Computed values

According to r2SCAN, Li₂YLuPt₂Ge₂ in P-4m2 has an enthalpy of mixing ΔH_mix from the F-43m end members LiLuPtGe and LiYPtGe of 0.29 meV per atom.